DFT results

formula; system; theory; remark; adsorption energy difference from the bare surface (positive if weaker) [eV]
O-precovered Mo(110) (8.0 O per nm²) with adsorbed MoOI₃; slab cell with a surface area of 1.12 nm²; rev-vdW-DF2; "this method missed its lab check on clean surfaces; the layer rearranges into a higher form than its reference, and a lower one may exist; an adsorbed state may be short-lived"; 2.26
CH₃OH on Ru(10-15) precovered with 1.8 ethylbenzene molecules per nm²; 1.69 nm² cell, PhEt: ethylbenzene; RPBE//rev-vdW-DF2; "the same calculation in rev-vdW-DF2 missed its lab check on clean surfaces; the clean surface's cell may differ in width"; 0.52